Calculated properties

Crystal & Symmetry & System & Method & Remark & Net magnetic moment [μB/atom] \\
\hline
Cu3Au-type PtNi3 (111) & - & slab thickness = 8.4 Å & PW91 & - & 0.67 \\
Mn2CoGaN & P4/mmm & - & LDA (VWN) & - & 0.48 \\
FeCo2 (001) & Cmcm & slab thickness = 10.2 Å & r²SCAN & - & 2.11 \\
L12 Fe3Ni (111) & Pm-3m & slab thickness = 8.3 Å & WC & - & 2.15 \\
CsCl-type SiCo (110) & - & slab thickness = 17.7 Å & WC & - & 0.23 \\
CrFeBr6 & R3 & - & DFT-LDA & not the ground state & 0.99 \\
MnAsS3 & - & 2D form & HSE & not the ground state & 0.60 \\
Fe2O3 (0001) & R-3c & slab thickness = 8.9 Å & GGA-PBE & - & 1.20 \\
ReAg2Cl6 & R-3 & sheet, 2 layers & SCAN & - & 0.33 \\
Fe2Ni3 & - & thin film exposing the (001) face, thickness ≈ 13 Å, indexed as {110} in the underlying cubic cell, Pt substituted for the outermost Ni & GGA-PBEsol & - & 1.48 \\
TiIn & P-6m2 & - & r²SCAN & - & 0.56 \\
CoCu (11-20) & P-6m2 & slab thickness = 3.7 Å & GGA-PBE & - & 0.89 \\